Computed values

Crystal & Symmetry & System & Functional & Remark & Result & observed \\
\hline
GdLuO3 & P3m1 & - & PBE & - & volume 13.6 Å³ per atom & - \\
Pb2CuTeO6 & I4/m & biaxial ε∥ = -1%, (001) plane & PBE+U & - & computed band gap 1.22 eV & - \\
Ca2FeO3Cl & - & sheet & PBEsol & - & work function 4.78 eV & - \\
SrLa2TiO6 & R32 & - & r2SCAN & - & computed band gap 2.52 eV & - \\
GaAlSb2 & F-43m & - & optB88-vdW & doubtful: it includes the strain energy of another functional's geometry & energy relative to the P-4m2 order -1.141 meV/atom & - \\
Li3As2SbO6 & C2/m & - & PBE & - & mean distance from the As site to its 6 nearest neighbours 2.246 Å & - \\
Mg3ZnO4 & Pm-3m & -1.6% biaxial strain in the (001) plane & PBE & - & density 4.388 g/cm³; mean distance to the nearest neighbour 2.102 Å; shortest distance from O to its first shell of neighbours 2.102 Å; longest distance from O to its first shell of neighbours 2.165 Å; strain normal to the (001) plane 1.354 % & - \\
WPtS2Se2 & C2/m & - & r2SCAN & - & density of states within about 0.2 eV of the Fermi level 0.423 states/eV per atom & - \\
Pt3PdSi2 & Amm2 & under biaxial strain of +2% in the (010) plane, other dimensions fixed & PBEsol & - & density of states within about 0.4 eV of the Fermi level 0.197 states/eV per atom; energy relative to the unstrained cell 15.79 meV/atom; mean in-plane stress, positive in tension 8.321 GPa & - \\
CuAl & P-6m2 & -2.25% [0001] uniaxial strain & r2SCAN & without LO-TO splitting & highest zone-center phonon 339 cm⁻¹ & - \\
LaNbO4 & P2/c & - & r2SCAN & - & bulk modulus 144 GPa & LaNbO4 (C2/c): bulk modulus = 111 GPa \\
CdI2 & - & sheet & r2SCAN & - & computed band gap 2.95 eV & - \\
Ti3GeO8 & P3m1 & -1% biaxial strain in the (11-20) plane & MACE-MPA-0 (machine-learned potential) & doubtful: the cells may differ in a second way, such as a distortion that only some of them made, so their differences needn't come from the stated change & energy relative to the unstrained cell -6.729 meV/atom; mean in-plane stress, positive in tension 1.026 GPa & - \\
Mo4Se5S3 & Cm & - & LDA & doubtful: it includes the strain energy of another functional's geometry & formation energy -0.86 eV per atom & - \\
InFeO3 & Pm-3m & on the lattice of LaFeO3 & PBEsol & - & density of states within about 0.2 eV of the Fermi level 0.460 states/eV per atom; spin polarisation near the Fermi level -49.18 %; largest spin moment on one atom 2.458 μB & - \\
Sr2InTaO6 & C2/m & - & SevenNet-0+D3(BJ) (machine-learned potential) & - & energy relative to the P4/mmm structure -91.22 meV/atom & - \\
zincblende BN & - & +3% strain along [111], no Poisson relaxation & CHGNet 0.3.0 (machine-learned potential) & - & lowest optical phonon at the zone centre (negative if imaginary) 713.3 cm⁻¹ & - \\
RbFeTe2 & C2/c & biaxial ε∥ = -1.5%, (100) plane & PET-OMat-S (machine-learned potential) & - & volume 35.5 Å³ per atom & - \\
HfSSe & P3m1 & biaxial ε∥ = +2%, (0001) plane & HSE06@PBE & - & computed smallest direct gap 2.534 eV & - \\
cryolite-type Na3LuF6 & - & - & HSE06 & - & computed smallest direct gap 8.579 eV & - \\
GaAl2PAs2 & P3m1 & +1% strain along [0001], no Poisson relaxation & PBEsol & - & lowest optical phonon at the zone centre (negative if imaginary) 62.21 cm⁻¹ & - \\
Ge2SbScTe5 & P3m1 & +2% [1-100] uniaxial strain & PBEsol & - & computed band gap 0.36 eV & - \\
Sn2CSi5 & Cmm2 & - & PET-OMat-S (machine-learned potential) & - & formation energy 0.33 eV per atom & - \\
Pb2SnTi3O9 & P4/mmm & - & MACE-MPA-0 (machine-learned potential) & - & volume 12.5 Å³ per atom & - \\